Simulation summary

## Zr-site Mo in amorphous ZrB2, mean value over the sites sampled
RPBE on r²SCAN geometries results
remark: not checked against measurements; a learned potential made the glass; sites were chosen for an easy hop of the host's atom
binding energy to a neighboring Zr vacancy (positive = attractive): 0.01 eV